DFT results

formula; space group; system; theory; remark; net magnetic moment μ [Bohr magnetons per atom]; measured
Ba2MnO6Te; Fm-3m; -; HSE12; not the ground state; 0.50; -
CoCu3; R-3m; -; vdW-DF-C09; -; 0.33; -
hcp cobalt metal; -; -; r2SCAN meta-GGA; -; 1.72; saturation moment per atom 1.72 μB (extrapolated to 0 K)
Cu2Eu2GeSi; P-6m2; -; GGA-PBEsol; -; 2.19; -
Ni2PdZn; P4/mmm; -; HSE03; -; 0.43; -
BaNNd3; Pm-3m; -; GGA-PBEsol; -; 2.32; -
AgCuF8Sr2; Fmmm; -; HSE06 hybrid DFT; -; 0.17; -
MoO6Y3; R-3; -; WC; -; 0.30; -
La2TeTi; R-3m; at the lattice parameters of La2IrTe; GGA-PBEsol; -; 0.49; -
Fe3PdO; Pm-3m; on the lattice of Fe3PdN; HSE12; -; 2.08; -
CuF4Mg; P2_1/c; -; MVS; -; 0.17; -
S2Te2TiW; P-6m2; -; SCAN; -; 0.03; -